DFT results

a-InGaZnO₄ obtained at a quenching rate of 270 K ps⁻¹, In atom (bonded to 5 O; 3.71 Å from the defect) at interstitial H (charge +1; as a hydroxyl; nearest metals Ga at 2.5 Å, In at 2.7 Å, Zn at 3.0 Å, In at 3.2 Å and Ga at 3.6 Å) / r²SCAN (remark: not checked against measurements; a learned potential made the glass; without the cell's charged background, about 0.2 eV higher per unit of positive charge; with the core hole its sign may differ) / initial-state contribution to the In 1s binding energy shift from the average over In atoms in the defect-free film: 0.07 eV / In 1s binding energy shift in the initial-state approximation, relative to the same atom without the defect: -0.12 eV